HSE run on diamond (C), Ba_C, electrically neutral (remark: from a small supercell, whose images affect the defect strongly) finished: on-site force constant of Ba (softest direction) = 30.0 eV/Å², on-site force constant of Ba (intermediate direction) = 30.0 eV/Å², on-site force constant of Ba (stiffest direction) = 77.3 eV/Å²